Simulation summary

## monoclinic Tb2Co3Si5 (space group C2/c, No. 15)
DFT (r2SCAN) results
mean atoms-in-molecules (AIM) charge on Tb: 1.54 e
mean atoms-in-molecules (AIM) charge on Co: -0.74 e
mean atoms-in-molecules (AIM) charge on Si: -0.17 e

## Fe2IrPt5 (space group Pbam)
DFT (r2SCAN) results
mean atoms-in-molecules (AIM) charge on Fe: 1.03 e
mean atoms-in-molecules (AIM) charge on Ir: -0.23 e
mean atoms-in-molecules (AIM) charge on Pt: -0.37 e

## tetragonal CrRh5Ir2 (space group I4/mmm, No. 139)
DFT (r2SCAN) results
mean atoms-in-molecules (AIM) charge on Cr: 1.02 e
mean atoms-in-molecules (AIM) charge on Rh: -0.16 e
mean atoms-in-molecules (AIM) charge on Ir: -0.11 e

## cubic rubidium hexachloroplumbate (Rb2PbCl6) (space group Fm-3m, No. 225)
r2SCAN+rVV10 results
mean atoms-in-molecules (AIM) charge on Rb: 0.89 e
mean atoms-in-molecules (AIM) charge on Pb: 1.75 e
mean atoms-in-molecules (AIM) charge on Cl: -0.59 e

## cubic CaBi4Cu3O12 (space group Im-3, No. 204)
r2SCAN+U results
mean atoms-in-molecules (AIM) charge on Ca: 1.65 e
mean atoms-in-molecules (AIM) charge on Bi: 2.24 e
mean atoms-in-molecules (AIM) charge on Cu: 1.15 e
mean atoms-in-molecules (AIM) charge on O: -1.17 e

## Sr3LaMn4O12 (space group Pmm2)
r2SCAN+U results
mean atoms-in-molecules (AIM) charge on Sr: 1.62 e
mean atoms-in-molecules (AIM) charge on La: 2.17 e
mean atoms-in-molecules (AIM) charge on Mn: 1.96 e
mean atoms-in-molecules (AIM) charge on O: -1.24 e

## monoclinic Ge3SeS2 (space group P2_1/m, No. 11)
r2SCAN+rVV10 results
mean atoms-in-molecules (AIM) charge on Ge: 0.80 e
mean atoms-in-molecules (AIM) charge on Se: -0.68 e
mean atoms-in-molecules (AIM) charge on S: -0.87 e

## FeNi14Al (space group Amm2)
DFT (r2SCAN) results
mean atoms-in-molecules (AIM) charge on Fe: 0.16 e
mean atoms-in-molecules (AIM) charge on Ni: -0.16 e
mean atoms-in-molecules (AIM) charge on Al: 2.03 e

## orthorhombic CaGe (space group Cmcm, No. 63)
DFT (r2SCAN) results
mean atoms-in-molecules (AIM) charge on Ca: 1.34 e
mean atoms-in-molecules (AIM) charge on Ge: -1.34 e

## trigonal HfVCl6 (space group P-31c, No. 163)
r2SCAN+U+rVV10 results
mean atoms-in-molecules (AIM) charge on Hf: 2.49 e
mean atoms-in-molecules (AIM) charge on V: 1.45 e
mean atoms-in-molecules (AIM) charge on Cl: -0.66 e

## rhombohedral Sr6ScAl(BO3)6 (space group R-3, No. 148)
DFT (r2SCAN) results
mean atoms-in-molecules (AIM) charge on Sr: 1.65 e
mean atoms-in-molecules (AIM) charge on Sc: 2.16 e
mean atoms-in-molecules (AIM) charge on Al: 2.61 e
mean atoms-in-molecules (AIM) charge on B: 2.40 e
mean atoms-in-molecules (AIM) charge on O: -1.61 e

## cubic TiAl12 (space group Im-3, No. 204)
DFT (r2SCAN) results
mean atoms-in-molecules (AIM) charge on Ti: 0.81 e
mean atoms-in-molecules (AIM) charge on Al: -0.07 e

## monoclinic Ca3MgAg3 (space group C2/m, No. 12)
DFT (r2SCAN) results
mean atoms-in-molecules (AIM) charge on Ca: 1.34 e
mean atoms-in-molecules (AIM) charge on Mg: 1.18 e
mean atoms-in-molecules (AIM) charge on Ag: -1.74 e

## monoclinic Mn4FeO8 (space group C2/m, No. 12)
r2SCAN+U results
mean atoms-in-molecules (AIM) charge on Mn: 1.84 e
mean atoms-in-molecules (AIM) charge on Fe: 1.87 e
mean atoms-in-molecules (AIM) charge on O: -1.16 e

## monoclinic PdPtSi2 (space group P2_1/m, No. 11)
DFT (r2SCAN) results
mean atoms-in-molecules (AIM) charge on Pd: -0.56 e
mean atoms-in-molecules (AIM) charge on Pt: -1.25 e
mean atoms-in-molecules (AIM) charge on Si: 0.90 e

## monoclinic CuInHfSe3 (space group P2_1/m, No. 11)
DFT (r2SCAN) results
mean atoms-in-molecules (AIM) charge on Cu: 0.32 e
mean atoms-in-molecules (AIM) charge on In: 0.69 e
mean atoms-in-molecules (AIM) charge on Hf: 2.06 e
mean atoms-in-molecules (AIM) charge on Se: -1.02 e

## tetragonal LaFe2GeP (space group I4mm, No. 107)
DFT (r2SCAN) results
mean atoms-in-molecules (AIM) charge on La: 1.51 e
mean atoms-in-molecules (AIM) charge on Fe: 0.26 e
mean atoms-in-molecules (AIM) charge on Ge: -0.84 e
mean atoms-in-molecules (AIM) charge on P: -1.18 e

## CoTi4S8 (space group C2/m)
DFT (r2SCAN) results
mean atoms-in-molecules (AIM) charge on Co: 0.81 e
mean atoms-in-molecules (AIM) charge on Ti: 1.80 e
mean atoms-in-molecules (AIM) charge on S: -1.00 e

## rhombohedral La2TeI2 (space group R-3m, No. 166)
r2SCAN+rVV10 results
mean atoms-in-molecules (AIM) charge on La: 1.53 e
mean atoms-in-molecules (AIM) charge on Te: -1.61 e
mean atoms-in-molecules (AIM) charge on I: -0.72 e

## MgZr3PdPt2In2 (space group Amm2)
DFT (r2SCAN) results
mean atoms-in-molecules (AIM) charge on Mg: 1.53 e
mean atoms-in-molecules (AIM) charge on Zr: 1.63 e
mean atoms-in-molecules (AIM) charge on Pd: -1.78 e
mean atoms-in-molecules (AIM) charge on Pt: -2.29 e
mean atoms-in-molecules (AIM) charge on In: -0.04 e

## orthorhombic SrPd2Ag10 (space group Fmmm, No. 69)
DFT (r2SCAN) results
mean atoms-in-molecules (AIM) charge on Sr: 1.45 e
mean atoms-in-molecules (AIM) charge on Pd: -0.34 e
mean atoms-in-molecules (AIM) charge on Ag: -0.08 e

## La3MgN (space group Cmmm)
r2SCAN+rVV10 results
mean atoms-in-molecules (AIM) charge on La: 0.89 e
mean atoms-in-molecules (AIM) charge on Mg: -0.84 e
mean atoms-in-molecules (AIM) charge on N: -1.84 e

## HfNiGa2 (space group Cmcm)
DFT (r2SCAN) results
mean atoms-in-molecules (AIM) charge on Hf: 1.54 e
mean atoms-in-molecules (AIM) charge on Ni: -0.86 e
mean atoms-in-molecules (AIM) charge on Ga: -0.34 e

## tetragonal Sr2NiPt3Ga4 (space group P-4m2, No. 115)
DFT (r2SCAN) results
mean atoms-in-molecules (AIM) charge on Sr: 1.43 e
mean atoms-in-molecules (AIM) charge on Ni: -0.30 e
mean atoms-in-molecules (AIM) charge on Pt: -1.37 e
mean atoms-in-molecules (AIM) charge on Ga: 0.39 e